First-principles data

At the DFT (PBEsol) level, the (100) surface of SrHg2In2 [I4/mmm] (4.6 Å film) shows a surface formation energy of 0.66 J/m2.
According to HSE12s, copper at the ruthenium position (Cu_Ru) in CsCl-type ruthenium monosilicide [Pm-3m, cubic] (sublattice concentration 1/16) has a density of states N(E) averaged over approximately EF ± 0.4 eV of 0.159 states/eV per atom.
At the r2SCAN+rVV10 level, Cd substituting for Nb in InNbO4 [P2/c] (1 in 4) (remark: doubtful: it includes the strain energy of another functional's geometry) shows a ΔE_sub of 12.00 eV.
According to DFT (PBEsol), gallium at the zinc position (Ga_Zn) in Zn2Si3O8 [C2/m, monoclinic] (sublattice concentration 1/6) has a ΔE_sub of 1.55 eV.